Calculated properties

Formula & Space group & System & Theory & Result \\
\hline
Mg16Cd7Sb2Te23 & P1 & - & HSEsol & theoretical band-gap energy 1.88 eV \\
GdIn31O48 & P1, No. 1 & - & r2SCAN & E_f -1.86 eV/atom \\
La18Pd15ZnSn14 & Amm2, No. 38 & - & r2SCAN & total magnetic moment per atom 0.00 μB/atom \\
K2O & R-3m & - & the study of doping limits (r2SCAN+rVV10, against HSE06's band edges) & n-type doping limit below the conduction band minimum -0.80 eV \\
ZnB144O23 & Cm, No. 8 & non-spin-polarized & r2SCAN & mean atomic volume 7.3 Å3/atom \\
Gd2MgHfO6 & P2_1/c, No. 14 & - & r2SCAN & K_0 162 GPa \\
chromium diboride(11-20) & R-3m, No. 166 & - & r2SCAN & surface energy per unit area 2.68 J m-2 \\
beta-magnesium molybdate & - & - & r2SCAN+U & K_0 94 GPa \\